DFT results

An O atom (bonded to 1 In and 2 Ga at 1.84 to 2.09 Å) in amorphous phase of InGaZnO₄ (3 K/ps quench) (melt-quench model no. 7, without defects) was studied in DFT (r2SCAN) (remark: such values missed their lab check; a learned potential made the glass), where its quadrupole coupling C_Q of ¹⁷O equals 5.87 MHz and its field-gradient asymmetry η equals 0.26.